Calculated properties

When Ta2RhCo in P4/mmm is calculated with hybrid DFT (HSE06), the compression modulus is 251 GPa.

When Cu2Ta in #191 is calculated with EAM (force field), the wavenumber of the lowest-lying optical phonon at the Brillouin zone centre (negative if imaginary) is -27.84 cm-1.

When manganese orthostannate in #65 is calculated with DFT (r2SCAN), the magnetization M is 0.00 μB/atom. Measurements on Mn2SnO4 (spinel, Fd-3m) find a saturation moment per atom of 0.05 μB.

When Sn3Ti2S7Se3 in #156 (-0.75% uniaxial strain along [11-20]) is calculated with rVV10 (remark: doubtful: the cells may differ in a second way, such as a distortion that only some of them made, so their differences needn't come from the stated change), the ⟨d_NN⟩ is 2.564 Å and the minimum distance from S to its nearest neighbors is 2.432 Å.